1. tetragonal Ta-Fe compound Ta2Fe in I4/mmm, no. 139: r2SCAN + SOC MAE density 0.25 MJ/m³, magnetocrystalline anisotropy energy 0.074 meV per magnetic atom
2. CoPtGe in P21/m: r2SCAN + SOC MAE density 1.03 MJ/m³, magnetocrystalline anisotropy energy 0.27 meV per magnetic atom, anisotropy field 6.5 T, hardness parameter κ 2.84, theoretical maximum energy product 32 kJ/m³
3. MoFeGa in P-62m: r2SCAN + SOC MAE density 0.85 MJ/m³, magnetocrystalline anisotropy energy 0.22 meV per magnetic atom
4. MnCu5Ga2 in P4/mmm: r2SCAN + SOC MAE density 0.030 MJ/m³, magnetocrystalline anisotropy energy 0.019 meV per magnetic atom
5. tetragonal Sc-Fe-Ga compound Sc2FeGa in P4/mmm, no. 123: r2SCAN + SOC MAE density -0.37 MJ/m³, magnetocrystalline anisotropy energy -0.16 meV per magnetic atom
6. monoclinic V-Pd-Pt compound VPd8Pt2 in C2/m, no. 12: r2SCAN + SOC MAE density 0.38 MJ/m³, magnetocrystalline anisotropy energy 0.38 meV per magnetic atom
7. Fe2Co3Ir4 in C2/m: r2SCAN + SOC MAE density 0.095 MJ/m³, magnetocrystalline anisotropy energy 0.014 meV per magnetic atom
8. Sr2MnHfO6 in C2/m: r2SCAN + SOC MAE density 0.0010 MJ/m³, magnetocrystalline anisotropy energy 0.0008 meV per magnetic atom
9. orthorhombic V-Co-Ni compound VCoNi2 in Amm2, no. 38: r2SCAN + SOC MAE density 0.032 MJ/m³, magnetocrystalline anisotropy energy 0.0057 meV per magnetic atom
10. orthorhombic V-Ga-Sn compound V6GaSn in Amm2, no. 38: r2SCAN + SOC MAE density 0.019 MJ/m³, magnetocrystalline anisotropy energy 0.0035 meV per magnetic atom
11. FePdSbO6 in P-31c: r2SCAN + SOC MAE density -0.48 MJ/m³, magnetocrystalline anisotropy energy -0.29 meV per magnetic atom
12. triclinic lithium indium vanadium fluoride (Li2InVF6) in P1, no. 1: r2SCAN + SOC MAE density 0.0026 MJ/m³, magnetocrystalline anisotropy energy 0.0023 meV per magnetic atom
13. orthorhombic MnBiS2Cl in Pnma, no. 62: r2SCAN + SOC MAE density 0.26 MJ/m³, magnetocrystalline anisotropy energy 0.18 meV per magnetic atom
14. orthorhombic V2Sr3H2O5 in Immm, no. 71: r2SCAN + SOC MAE density 0.017 MJ/m³, magnetocrystalline anisotropy energy 0.0076 meV per magnetic atom
15. trigonal sodium thallium manganese bromide (NaTlMnBr6) in P312, no. 149: r2SCAN + SOC MAE density 0.0041 MJ/m³, magnetocrystalline anisotropy energy 0.0066 meV per magnetic atom
16. orthorhombic strontium iron oxide (Sr2Fe2O5) in Pbam, no. 55: r2SCAN + SOC MAE density 0.041 MJ/m³, magnetocrystalline anisotropy energy 0.015 meV per magnetic atom
17. monoclinic Mn-Pd-Al compound Mn2Pd8Al in C2/m, no. 12: r2SCAN + SOC MAE density 0.054 MJ/m³, magnetocrystalline anisotropy energy 0.027 meV per magnetic atom
18. tetragonal Mn-Ni-Rh compound MnNi2Rh in P4/mmm, no. 123: r2SCAN + SOC MAE density 1.24 MJ/m³, magnetocrystalline anisotropy energy 0.12 meV per magnetic atom, anisotropy field 2.4 T, hardness parameter κ 0.97, theoretical maximum energy product 327 kJ/m³
19. MgAl4VO8 in R3m: r2SCAN + SOC MAE density -0.063 MJ/m³, magnetocrystalline anisotropy energy -0.052 meV per magnetic atom
20. monoclinic Mn-Ni-Pd compound Mn2NiPd8 in C2/m, no. 12: r2SCAN + SOC MAE density 0.091 MJ/m³, magnetocrystalline anisotropy energy 0.031 meV per magnetic atom
21. tetragonal Y-Co-Al compound Y3Co2Al5 in P4/mbm, no. 127: r2SCAN + SOC MAE density 0.052 MJ/m³, magnetocrystalline anisotropy energy 0.030 meV per magnetic atom
22. hexagonal titanium manganese telluride (Ti6MnTe2) in P-62m, no. 189: r2SCAN + SOC MAE density -0.020 MJ/m³, magnetocrystalline anisotropy energy -0.020 meV per magnetic atom
23. orthorhombic Mo-Cr-Ni-Ir compound MoCrNiIr in Pmmm, no. 47: r2SCAN + SOC MAE density 4.75 MJ/m³, magnetocrystalline anisotropy energy 1.6 meV per magnetic atom, anisotropy field 56 T
24. Ni6RhGe in C2/m: r2SCAN + SOC MAE density 0.49 MJ/m³, magnetocrystalline anisotropy energy 0.039 meV per magnetic atom, anisotropy field 2.5 T, hardness parameter κ 1.62, theoretical maximum energy product 46 kJ/m³
25. monoclinic lanthanum titanium vanadium sulfide (La2TiVS6) in P2_1/c, no. 14: r2SCAN + SOC MAE density 0.0069 MJ/m³, magnetocrystalline anisotropy energy 0.0091 meV per magnetic atom
26. tetragonal rhodium nickel antimonide (Rh2NiSb) in P4/mmm, no. 123: r2SCAN + SOC MAE density -0.39 MJ/m³, magnetocrystalline anisotropy energy -0.14 meV per magnetic atom
27. ScCrN2 in R-3m: r2SCAN + SOC MAE density 0.030 MJ/m³, magnetocrystalline anisotropy energy 0.0074 meV per magnetic atom
28. monoclinic lead iron fluoride (PbFeF5) in C2/c, no. 15: r2SCAN + SOC MAE density 0.0027 MJ/m³, magnetocrystalline anisotropy energy 0.0019 meV per magnetic atom
29. cubic Hf-Fe compound Hf2Fe in Fd-3m, no. 227: r2SCAN + SOC MAE density 1.01 MJ/m³, magnetocrystalline anisotropy energy 0.35 meV per magnetic atom
30. tetragonal Mn-Cu-Al compound MnCu2Al3 in P4/mmm, no. 123: r2SCAN + SOC MAE density 0.22 MJ/m³, magnetocrystalline anisotropy energy 0.11 meV per magnetic atom, anisotropy field 1.3 T, hardness parameter κ 1.23, theoretical maximum energy product 37 kJ/m³
31. tetragonal Cr-Rh-Zn compound CrRh2Zn in P4/mmm, no. 123: r2SCAN + SOC MAE density 0.11 MJ/m³, magnetocrystalline anisotropy energy 0.036 meV per magnetic atom
32. tetragonal V-Mn-Rh compound V3Mn2Rh in P4/mmm, no. 123: r2SCAN + SOC MAE density -0.40 MJ/m³, magnetocrystalline anisotropy energy -0.041 meV per magnetic atom